First-principles data

CuAu-ordered Ga2AsSb in P-4m2 was studied in PBE, where its lattice parameter a equals 4.236 Å, its c lattice constant equals 5.987 Å, its ρ equals 5.196 g cm⁻³, its mean nearest-neighbour distance equals 2.565 Å, its shortest Sb–neighbor distance in the first coordination shell equals 2.653 Å and its longest Sb bond length in the first coordination shell equals 2.653 Å.
IrCuAl in C2/m (at a pressure of 2 GPa) was studied in r²SCAN, where its lattice parameter a equals 8.678 Å, its b-axis lattice constant equals 4.201 Å, its c lattice constant equals 5.005 Å, its ρ equals 11.97 g cm⁻³, its mean nearest-neighbour distance equals 2.496 Å and its shortest Ir–neighbor distance in the first coordination shell equals 2.499 Å.
AgCu2Al in R3m (at a pressure of 6 GPa) was studied in r²SCAN, where its lattice parameter a equals 4.194 Å, its c lattice constant equals 20.65 Å, its ρ equals 8.295 g cm⁻³, its mean nearest-neighbour distance equals 2.503 Å, its shortest Cu–neighbor distance in the first coordination shell equals 2.403 Å and its longest Cu bond length in the first coordination shell equals 3.081 Å.
TiTaC2 in R3m ((0001) biaxial strain, ε = +2%) was studied in PBE, where its lattice parameter a equals 3.454 Å, its c lattice constant equals 16.23 Å, its ρ equals 7.513 g cm⁻³, its mean nearest-neighbour distance equals 2.067 Å, its shortest Ti–neighbor distance in the first coordination shell equals 2.084 Å and its longest Ti bond length in the first coordination shell equals 2.085 Å.